Within rev-vdW-DF2, solid Ga(C3H9As)Cl3 (C3H9As has SMILES C[As](C)C) (molecular crystal, space group P21/m, 2 formula units per primitive cell) is found to have a mean Ga-Cl bond length of 2.203 Å, a mean Ga-As bond length of 2.457 Å, a shortest intermolecular Cl-H contact of 2.66 Å, a shortest intermolecular Cl-C contact of 3.62 Å, a shortest intermolecular As-Cl contact of 3.93 Å and a shortest intermolecular Ga-Cl contact of 4.05 Å.